Simulation summary

W2Mo8Cr (100) (No. 12), 22.9 Å thick; GGA-PBEsol; work function 4.4 eV
Y2RhSn (010) (No. 11), 7.7 Å thick; r2SCAN+SOC; work function 3.4 eV
PdCuGa (100) (No. 107), 4.6 Å thick; r²SCAN; work function 4.6 eV
LuPtAl (010) (No. 62), 8.7 Å thick; GGA-PBEsol; work function 4.2 eV
Ta3Ag2, slab model of the (110) surface, ~7 Å thick, outermost Ag replaced by Cd; GGA-PBEsol; work function 4.6 eV
PtSbSe (010) (No. 31), 10.3 Å thick; r2SCAN+SOC; work function 4.4 eV
TiGe (001) (No. 63), 5.5 Å thick; GGA-PBEsol; work function 4.1 eV
Mg2Zr2Zn (101) (No. 139), 9.3 Å thick; LDA; work function 3.6 eV
ZrAu3 (Pmmn), (100) surface, 4.8 Å film; HSE; work function 4.4 eV
AuAl (0001) (No. 193), 7.1 Å thick; r²SCAN; work function 4.7 eV
ordered ScSe0.5S0.5 (11-20) (No. 194), 7.3 Å thick; GGA-PBEsol; work function 3.2 eV
YPt2In (010) (No. 11), 10.9 Å thick; r²SCAN; work function 4.2 eV
Ba2Au (100) (No. 140), 3.9 Å thick; HSE; work function 2.1 eV
BaAu2GaSi (100) (No. 129), 9.1 Å thick; GGA-PBEsol; work function 3.7 eV
Co2AgCu (11-20) (No. 166), 3.9 Å thick; HSE; work function 4.0 eV
LaCu2GaSn (100) (No. 129), 10.9 Å thick; GGA-PBEsol (remark: doubtful: the cells may differ in a second way, such as a distortion that only some of them made, so their differences needn't come from the stated change); work function 4.0 eV
Mn2AuN (11-20) (No. 166), 7.2 Å thick; GGA-PBEsol; work function 4.4 eV
BaSr2Cu (11-20) (No. 166), 10.9 Å thick; GGA-PBEsol; work function 2.6 eV
HfZrN (11-20) (No. 156), 14.5 Å thick; mBEEF; work function 3.1 eV
Ta2Nb4CN5 (C2/m), (100) surface, 11.3 Å film; HSE; work function 3.6 eV
Ta5Mo3 (110) (No. 123), 6.8 Å thick; r²SCAN; work function 4.7 eV
HfAuIn (001) (No. 63), 5.1 Å thick; mBEEF; work function 4.0 eV
CaCuAl (100) (No. 62), 3.5 Å thick; r2SCAN+D3(BJ)-ATM; work function 3.1 eV
CoRh2Te4, slab model of the (001) surface, approximately 12 Å thick, indexed in the ordered unit cell, with Se on the outermost Te sites; GGA-PBEsol; work function 4.9 eV